We ran r2SCAN+rVV10 on HgCu2GeTe2Se2 [Fmm2] and found that its C44 is 28.7 GPa, its C55 is 31.0 GPa and its C66 is 14.5 GPa. We ran r²SCAN on AlCuIrZr [F-43m] and found that its C11 is 216 GPa, its C12 is 158 GPa and its C44 is 42.7 GPa. When Ba2Sr3CaMg2Si4O16 [P3m1] is calculated with r²SCAN, the C11 is 194 GPa, the C12 is 73.2 GPa, the C13 is 49.8 GPa, the C33 is 270 GPa, the C44 is 57.9 GPa and the C14 is -4.4 GPa. When ordered Hg0.25Zn0.75Te [Pmn2_1] is calculated with r2SCAN+rVV10, the C11 is 79.4 GPa, the C12 is 38.4 GPa, the C13 is 28.5 GPa, the C22 is 79.6 GPa, the C23 is 28.5 GPa and the C33 is 97.6 GPa. We ran r²SCAN on SnPdCa2O6 [P2_1/c] and found that its C46 is -2.3 GPa. We ran r²SCAN on CuRb4Si2O7 [P-1] and found that its C11 is 58.4 GPa, its C12 is 30.3 GPa, its C13 is 20.5 GPa, its C22 is 60.2 GPa, its C23 is 34.8 GPa and its C33 is 63.4 GPa. We ran r²SCAN on nowackiite (Zn3Cu6As4S12) and found that its C15 is 7.4 GPa. We ran r2SCAN+U on VCsP2O7 [P2_1/c] and found that its C44 is 32.7 GPa, its C55 is 41.9 GPa, its C66 is 63.5 GPa, its C15 is -0.6 GPa, its C25 is 5.3 GPa and its C35 is 1.9 GPa. We ran r²SCAN on Ir3Co3Ti2 [Pmmm] and found that its C44 is 148 GPa, its C55 is 167 GPa and its C66 is 194 GPa. When SnZnAu4 [P2/m] is calculated with r²SCAN, the C44 is 15.9 GPa, the C55 is 14.6 GPa, the C66 is 24.3 GPa, the C15 is 7.7 GPa, the C25 is 6.7 GPa and the C35 is -3.6 GPa. When Zr2CuGa3 [Cm] is calculated with r²SCAN, the C44 is 101 GPa, the C55 is 63.3 GPa, the C66 is 93.7 GPa, the C15 is -1.1 GPa, the C25 is 11.3 GPa and the C35 is -2.1 GPa. We ran r²SCAN on Ca5B3N6 [Im-3m] and found that its C11 is 195 GPa, its C12 is 45.8 GPa and its C44 is 31.4 GPa. When Y2ScCu6 [P6/mmm] is calculated with r²SCAN, the C11 is 147 GPa, the C12 is 103 GPa, the C13 is 64.4 GPa, the C33 is 96.5 GPa and the C44 is 17.8 GPa. When Pd6Ag2S [Fm-3m] is calculated with r²SCAN, the C11 is 189 GPa, the C12 is 123 GPa and the C44 is 18.0 GPa. When BaCaSn2O6 [Pmn21] is calculated with r²SCAN, the C44 is 76.1 GPa, the C55 is 86.7 GPa and the C66 is 89.9 GPa. When Rh3IrIn4 [P4/mmm] is calculated with r²SCAN, the C11 is 273 GPa, the C12 is 109 GPa, the C13 is 156 GPa, the C33 is 219 GPa, the C44 is 90.3 GPa and the C66 is 80.4 GPa. We ran r²SCAN on Bi3O5 [C2/m] and found that its C44 is 33.7 GPa, its C55 is 53.3 GPa, its C66 is 15.4 GPa, its C15 is -14.9 GPa, its C25 is -18.3 GPa and its C35 is -38.1 GPa. When NbCa5N5 [Cm] is calculated with r²SCAN, the C44 is 38.0 GPa, the C55 is 27.2 GPa, the C66 is 51.9 GPa, the C15 is 6.1 GPa, the C25 is 4.1 GPa and the C35 is 2.4 GPa. We ran r2SCAN+rVV10 on C18H18N4O8S2Zn [P-1] and found that its C44 is 6.5 GPa, its C55 is 16.0 GPa, its C66 is 4.6 GPa, its C14 is 2.4 GPa, its C15 is 0.0 GPa and its C16 is 3.9 GPa. When Sr2GeO4 (strontium orthogermanate) [P2_1/c] is calculated with r²SCAN, the C44 is 40.0 GPa, the C55 is 32.9 GPa, the C66 is 45.1 GPa, the C15 is -4.0 GPa, the C25 is -1.7 GPa and the C35 is 7.0 GPa. We ran r2SCAN+rVV10 on Mg2Ba2Sb3 [C2/m] and found that its C46 is -1.2 GPa. We ran r²SCAN on C14 Co2Mg [P6_3/mmc] and found that its C11 is 207 GPa, its C12 is 91.0 GPa, its C13 is 72.6 GPa, its C33 is 219 GPa and its C44 is 43.9 GPa. We ran r²SCAN on ZnCa2N [Cmcm] and found that its C44 is 3.6 GPa, its C55 is 28.6 GPa and its C66 is 27.4 GPa. We ran r2SCAN+rVV10 on AuRbBr2Cl [C2/m] and found that its C46 is -4.1 GPa. When Cu4O(SeO3)3 [P-1] is calculated with r²SCAN, the C24 is 3.6 GPa, the C25 is 4.3 GPa, the C26 is -14.9 GPa, the C34 is 8.2 GPa, the C35 is 9.3 GPa and the C36 is -3.4 GPa. We ran r²SCAN on Bi4O7 [P-1] and found that its C45 is -12.6 GPa, its C46 is -0.3 GPa and its C56 is 4.7 GPa. We ran r²SCAN on Ga2NbTi3C2 [P3m1] and found that its C11 is 329 GPa, its C12 is 80.7 GPa, its C13 is 87.0 GPa, its C33 is 288 GPa, its C44 is 120 GPa and its C14 is -4.7 GPa. When BiVO4 (bismuth vanadate) [C2] is calculated with r²SCAN, the C44 is 16.4 GPa, the C55 is 57.7 GPa, the C66 is 13.9 GPa, the C15 is 18.0 GPa, the C25 is -16.4 GPa and the C35 is 19.0 GPa. When Cu3VP4O16 [Pm] is calculated with r²SCAN, the C44 is 47.1 GPa, the C55 is 50.5 GPa, the C66 is 22.3 GPa, the C15 is 4.3 GPa, the C25 is -1.0 GPa and the C35 is 19.3 GPa. When Chevrel-phase Mo6TlSe8 is calculated with r²SCAN, the C11 is 61.1 GPa, the C12 is 32.6 GPa, the C13 is 25.3 GPa, the C33 is 127 GPa, the C44 is 22.1 GPa and the C14 is 6.5 GPa. When NiHo2B4O10 [P2_1/c] is calculated with r2SCAN+U, the C11 is 384 GPa, the C12 is 125 GPa, the C13 is 124 GPa, the C22 is 355 GPa, the C23 is 136 GPa and the C33 is 431 GPa. We ran r2SCAN+rVV10 on MnMoS4 (manganese tetrathiomolybdate) [P-6m2] and found that its C11 is 178 GPa, its C12 is 44.0 GPa, its C13 is 13.5 GPa, its C33 is 41.3 GPa and its C44 is 12.9 GPa.